Simulation summary

According to r2SCAN+rVV10, Zr3Cu4Ge6 in I4/mmm, tetragonal has an elongation of the equilibrium shape of 1, a flatness of the equilibrium shape of 1.083, a share of the equilibrium shape on its main form of face of 42 %, a mean surface energy of the equilibrium shape of 1.62 J/m², a formation energy of a 5 nm particle of -0.272 eV per atom and a sphericity of the equilibrium shape of 0.94.
At the r2SCAN+rVV10 level, EuZnIn3 in I4mm, tetragonal shows an elongation of the equilibrium shape of 1.16, a flatness of the equilibrium shape of 1, a share of the equilibrium shape on its main form of face of 48 %, a mean surface energy of the equilibrium shape of 0.899 J/m², a formation energy of a 5 nm particle of -0.252 eV per atom and a sphericity of the equilibrium shape of 0.96.